| crystal | symmetry | theory | remark | E_form [eV per atom] | experiment |
|---|---|---|---|---|---|
| orthorhombic Ag2CdS2Se2Sn | Aem2, #39 | PBEsol | - | -0.2 | - |
| trigonal CrF6InSn | P3, #143 | N12 | doubtful: it includes the strain energy of another functional's geometry | -2.3 | - |
| SrCu4Sn | F-43m | PET-OMAD-S (machine-learned potential) | - | -0.1 | - |
| monoclinic C8H4As2 | P2_1/c, #14 | r2SCAN | doubtful: it includes the strain energy of another functional's geometry | 0.3 | - |
| BeCdSnO4 | I-4 | PBEsol | - | -1.7 | - |
| orthorhombic AlHfPd6 | Amm2, #38 | LDA | doubtful: it includes the strain energy of another functional's geometry | -0.8 | - |
| orthorhombic BGaO4Pb | Pnma, #62 | MACE-MPA-0 (machine-learned potential) | - | -2.1 | - |
| tetragonal ordered Zn0.5Hg0.5SiP2 | I-4, #82 | PET-OMat-S (machine-learned potential) | - | -0.2 | - |
| cubic BaNiO6SrV | F-43m, #216 | TM | - | -2.4 | - |
| monoclinic Ag2Au4InMg4Pb | P2/m, #10 | LDA | doubtful: it includes the strain energy of another functional's geometry | -0.3 | - |
| SrH2 | P63/mmc | RPA@r2SCAN | - | -0.6 | SrH2 (distorted PbCl2 type, Pnma): formation enthalpy -42.3 kcal/mol |
| HfCuSi | P63/mmc | OFR2 | - | -0.6 | - |
| tetragonal CaCdLa | I4mm, #107 | rMS-RPBEl | - | -0.2 | - |
| tetragonal HgPt4Sc5 | P4/mmm, #123 | PBEsol | - | -1.1 | - |
| monoclinic MgNa2SSe3Sn | Cm, #8 | MS0 | - | -1.0 | - |
| orthorhombic Ca2LaNaSe4 | Cmmm, #65 | PBEsol | - | -1.9 | - |
| monoclinic Au2GaTe3 | Cc, #9 | r2SCAN | - | -0.2 | - |
| orthorhombic ordered ScCu2Si0.5Ge0.5C | Amm2, #38 | r2SCAN | - | -0.1 | - |
| Cd3SnPb2As3Sb3 | Cm | optB88-vdW | doubtful: it includes the strain energy of another functional's geometry | 0.0 | - |
| UPt2Ge2 | P4/nmm | PBEsol | - | -0.5 | - |
| tetragonal ordered Hf0.5Zr0.5O2 | I4_1/a, #88 | PBEsol | - | -3.6 | - |
| monoclinic ordered AgNbSe0.5S2.5 | Cm, #8 | SevenNet-0 (machine-learned potential) | - | -0.6 | - |
| cubic BaPdZn3 | Pm-3m, #221 | MACE-MPA-0 (machine-learned potential) | - | -0.3 | - |
| tetragonal Cu5NiPt4 | P4/mmm, #123 | r2SCAN | doubtful: it includes the strain energy of another functional's geometry | -0.1 | - |